Calculated properties

SiFI3* → SiI3* + F* on Co/Si-terminated CoSi2(110) was studied in r2SCAN+rVV10//rev-vdW-DF2 (remark: not checked against measurements), where its reaction energy for separately adsorbed reactants and products equals -0.94 eV. The etch step (*Ge)GeF3 + Cl2(g) → *GeCl + GeClF3(g) (Cl2 breaking the last Ge-Ge back bond; once the site has reacted with 2 F2) on Ge(111), with one F on each top Ge atom (1.25 nm² cell) was studied in RPBE//r2SCAN+rVV10 (remark: not checked against measurements; an adsorbed atom starts beneath the surface), where its energy change of reaction, separated reactants to products after desorption equals -2.57 eV. Within r2SCAN+rVV10//rev-vdW-DF2, decomposition of adsorbed Ni(CO)4 to adsorbed Ni(CO)3 and adsorbed CO on Al/Ni-terminated NiAl(110) (remark: this method puts whole depositions too far uphill) is found to have a reaction energy for separately adsorbed reactants and products of -0.44 eV. Within rev-vdW-DF2, the Langmuir–Hinshelwood step H2* + Cl* → HCl* + H* on Si/Ti-terminated Ti5Si3(0001) (remark: not checked against measurements; the program warned about an electronic state) is found to have a reaction energy for separately adsorbed reactants and products of 1.39 eV.